First-principles data

Q: What does LAK on r2SCAN geometries give for an O atom (bonded to 1 In, 2 Ga and 1 Zn; 2.88 Å from the defect) at an O vacancy holding one H (charge +1; as H on metal; the missing O was bonded to 2 In, 1 Ga and 1 Zn; nearest metals In at 2.0 Å, Zn at 2.1 Å, Ga at 2.2 Å, In at 2.8 Å and Zn at 3.2 Å) in InGaZnO₄ in the amorphous phase (remark: such values missed their lab check; a learned potential made the glass)?
A: The quadrupole coupling C_Q of ¹⁷O is -2.60 MHz.

Task: estimate the r2SCAN with semicore states result for an O atom (bonded to 1 In and 2 Ga at 1.90 to 2.07 Å) in amorphous InGaO_x (In/Ga = 1/1) (defect-free, quenched sample 1) (remark: such values missed their lab check; a learned potential made the glass).
Answer: quadrupole coupling C_Q of ¹⁷O 5.80 MHz

Q: What does HSE06 on r2SCAN geometries give for an O atom (bonded to 1 In and 2 Ga; 3.08 Å from the defect) at an O vacancy (charge +2; the missing O was bonded to 1 In and 2 Ga; nearest metals Ga at 1.7 Å, Ga at 1.9 Å, In at 2.2 Å, In at 3.2 Å and Ga at 3.5 Å) in amorphous InGaO_x (In/Ga = 1/2) (remark: such values missed their lab check; a learned potential made the glass)?
A: The quadrupole coupling C_Q of ¹⁷O is 5.16 MHz.

Q: What does LAK on r2SCAN geometries give for an O atom (bonded to 1 In, 1 Ga and 3 Zn at 1.95 to 2.46 Å) in In-Ga-Zn oxide (amorphous, 2:1:2 metal atomic ratio) (defect-free, quenched sample 3) (remark: such values missed their lab check; a learned potential made the glass)?
A: The quadrupole coupling C_Q of ¹⁷O is 2.48 MHz.

Task: estimate the r²SCAN result for an O atom (bonded to 3 In; 2.99 Å from the defect) at an O vacancy holding one H (charge -1; as H on metal; the missing O was bonded to 2 In and 1 Ga; nearest metals In at 1.7 Å, In at 1.8 Å, In at 2.1 Å, In at 3.0 Å and In at 3.6 Å) in In-Ga-Zn oxide (amorphous, 4:1:1 metal atomic ratio) (remark: such values missed their lab check; a learned potential made the glass; it may ionize in a larger cell; metals trap two of the electrons, and in HSE06 such forms are almost never as stable as charge +1).
Answer: quadrupole coupling C_Q of ¹⁷O 5.58 MHz and field-gradient asymmetry η 0.50

Task: estimate the LAK on r2SCAN geometries result for an O atom (bonded to 1 In, 2 Ga and 1 Zn; 2.98 Å from the defect) at interstitial H (charge -1; as a hydroxyl; nearest metals Zn at 2.3 Å, Zn at 2.4 Å, Ga at 2.5 Å, In at 2.7 Å and In at 3.0 Å) in In-Ga-Zn oxide (amorphous, 1:2:1 metal atomic ratio) (remark: such values missed their lab check; a learned potential made the glass; metals trap two of the electrons, and in HSE06 such forms are almost never as stable as charge +1).
Answer: quadrupole coupling C_Q of ¹⁷O 3.65 MHz

Q: What does r²SCAN give for an O atom (bonded to 1 In and 2 Zn; 3.09 Å from the defect) at an O vacancy holding one H (charge +1; as H on metal; the missing O was bonded to 1 In and 2 Zn; nearest metals In at 1.8 Å, Zn at 2.1 Å, Zn at 2.7 Å, In at 3.6 Å and In at 3.6 Å) in amorphous InZnO_x (In/Zn = 5/1) (remark: such values missed their lab check; a learned potential made the glass)?
A: The quadrupole coupling C_Q of ¹⁷O is 3.44 MHz and the field-gradient asymmetry η is 0.29.

Q: What does r²SCAN give for an O atom (neighbours Ga at 1.91 Å (which has 4 O), In at 2.14 Å (5 O), In at 2.14 Å (5 O); 2.58 Å from the defect) at an O vacancy (charge +2; the missing O was bonded to 3 In; nearest metals In at 2.1 Å, In at 2.2 Å, In at 2.6 Å, In at 2.7 Å and Zn at 3.6 Å) in In-Ga-Zn oxide (amorphous, 3:1:2 metal atomic ratio) (remark: such values missed their lab check; a learned potential made the glass; the sign means little, as η is near 1)?
A: The quadrupole coupling C_Q of ¹⁷O is -4.63 MHz and the field-gradient asymmetry η is 0.96.